We ran DD-RSH-CAM on BaHfAs2O8 (P-3m1) and found that its calculated band gap is 7.88 eV.
When Mg4IrPtAl2 (P-6m2) is calculated with HSEsol, the calculated band gap is 0.00 eV.
When Fe4CoIn2 (R-3m) is calculated with PBEsol, the calculated band gap is 0.00 eV.
When Mg4VO5 (I4/m) (spin spiral, turn angle 120°) is calculated with HSE06, the calculated band gap is 2.98 eV.
We ran TM on Pt4NiGa (Cmmm) (NSP calculation) and found that its calculated band gap is 0.00 eV.
When Al3Sc2In2N7 (I4/mmm) is calculated with PBEsol, the calculated band gap is 0.44 eV.
When LuTaO4 (Cmc21) (+2% strain applied along the [001] axis) is calculated with HSE06, the calculated band gap is 5.04 eV.
We ran HSE06 on MgSn2I6 (C2/m) and found that its calculated band gap is 2.70 eV.
When ZrPd2Cu (I4/mmm) is calculated with HSE06, the calculated band gap is 0.00 eV.
We ran HSE06 on Pb2Y2ZnW2O12 (R-3) (+1% biaxial strain in the (0001) plane, other dimensions held) and found that its calculated band gap is 3.80 eV.
We ran r2SCAN0 on ScSb3S3Te3 (Pm) and found that its calculated band gap is 1.34 eV.
We ran BLYP+D3 on GeGaBiSe (P3m1) (remark: doubtful: it relaxed to a cell whose proportions differ from the given one's by over 8%) and found that its calculated band gap is 0.49 eV.
When C6H8Cl6Cu2N4 (P-1) is calculated with PBEsol+DMFT (remark: not the ground state), the calculated band gap is 0.00 eV.
When AcCd2BiO6 (R3) (biaxial ε_∥ = -3.6%, (0001) plane) is calculated with HSEsol, the calculated band gap is 2.28 eV.
When TiMoCo6 (P-6m2) is calculated with LDA (VWN), the calculated band gap is 0.00 eV.
We ran HSE06 on ErB2C (Pmma) and found that its calculated band gap is 0.00 eV.
We ran HSE06 on FePO4 (I41/a) (pressurized to 6 GPa) and found that its calculated band gap is 3.27 eV.
When Mg2YBiO6 (R3) is calculated with DD-r2SCANH, the calculated band gap is 4.42 eV.
When Ni4AgSe8 (F-43m) (+1.6% strain applied along the [111] axis) is calculated with MS0, the calculated band gap is 0.00 eV.
We ran r2SCAN on CeNi3B2 (P6/mmm) and found that its calculated band gap is 0.00 eV.
When PbSn4S2Te3 (I4/mmm) is calculated with r2SCAN+SOC, the calculated band gap is 0.00 eV.
When GaBN2 (R3m) is calculated with QSGW, the calculated band gap is 4.81 eV.
We ran r2SCAN on CrNi2Al (Pm-3m) (remark: not the ground state) and found that its calculated band gap is 0.00 eV.
We ran HSE06 on TiReS4 (P-3m1) (pressurized to 2 GPa) and found that its calculated band gap is 0.00 eV.
When Ag2Te2Se (C2/m) (biaxial ε_∥ = -3%, (001) plane) is calculated with PBEsol, the calculated band gap is 0.00 eV.
When CsCl-type PdAl (biaxial ε_∥ = +0.8%, (001) plane) is calculated with LAK, the calculated band gap is 0.00 eV.
When ScIrCoGe (F-43m) (on the lattice of ScIrCoSn) is calculated with r2SCAN, the calculated band gap is 0.00 eV.
We ran RS-DDH on Ba5As2OSe (P4/mmm) and found that its calculated band gap is 1.20 eV.
We ran PBEsol on FePt5 (C2/m) and found that its calculated band gap is 0.00 eV.
We ran HSE06 on ScMn2In4 (I4/mmm) and found that its calculated band gap is 0.00 eV.
When P2Se3 (P-3m1) (same cell size and shape as As2Se3) is calculated with HSE06+D3(BJ), the calculated band gap is 0.37 eV.
In the lab, InSb (sphalerite, F-43m) shows a band gap of 0.18 eV (at Γ). When InSb (P42/mnm) is calculated with r2SCAN+rVV10 (remark: doubtful: the gap is so narrow that the bands may be crossed or inverted), the calculated band gap is 0.09 eV.